Simulation summary

Task: estimate the r2SCAN+rVV10 result for Im-3m Ta(110) on P4/mmm FePd(100).
Answer: interface separation energy 4.36 J m-2, closest atomic contact across the interface 2.53 Å and contact potential difference 1.02 eV

Q: What does r2SCAN+rVV10 give for SrCaSn (100) (Pnma) on top of Zr3GeO8 (001) (I-42m)?
A: The interface separation energy is 1.53 J m-2, the closest atomic contact across the interface is 2.18 Å and the dipole-induced potential shift at the interface is -2.27 eV.

Q: What does r2SCAN+rVV10 with HSE06 band edges give for ZnSe (110) (F-43m) with a PdTe (10-10) (P63/mmc) overlayer (remark: this method failed a lab check: a barrier's change between two metals on one substrate)?
A: The Schottky barrier to the conduction band is 1.37 eV and the Schottky barrier to the valence band is 0.971 eV.

Q: What does r2SCAN+rVV10 give for Pm-3m SrTiO3(100) on Fm-3m SnF3(100)?
A: The interface separation energy is 1.22 J m-2, the closest atomic contact across the interface is 1.98 Å and the dipole-induced potential shift at the interface is -3.24 eV.